Within HSE06 on r2SCAN geometries, an O atom (bonded to 2 Ga and 1 Zn; 3.87 Å from the defect) at interstitial H (charge +1; as a hydroxyl; nearest metals Zn at 2.4 Å, In at 2.7 Å, In at 2.9 Å, Zn at 2.9 Å and In at 2.9 Å) in amorphous InGaZnO4 (a-InGaZnO4) (remark: such values missed their lab check; a learned potential made the glass; includes a lasting rearrangement of the glass) is found to have a NQCC C_Q for ¹⁷O of 4.45 MHz.